Calculated properties

Formula, Space group, Functional, Remark, Mixing enthalpy with respect to Pm Si4GeSn3 and Pm Si4CSn3 [meV/atom]
Si8GeCSn6, #8, AM05, doubtful: the cell and its end members may not have kept one structure, 71.53